Within r²SCAN, an H atom (neighbours In at 1.90 Å (which has 5 O), In at 2.29 Å (5 O), In at 2.33 Å (5 O); nearest O at 2.61 and 2.62 Å) at an O vacancy holding one H (charge +1; as H on metal; the missing O was bonded to 4 In; nearest metals In at 2.2 Å, In at 2.2 Å, In at 2.4 Å, In at 2.6 Å and In at 3.6 Å) in amorphous In-Ga-O with In:Ga = 2:1 (remark: such values missed their lab check, which had only other elements; a learned potential made the glass) is found to have a ²H NMR quadrupolar coupling parameter C_Q of 0.031 MHz and an EFG asymmetry parameter η of 0.61.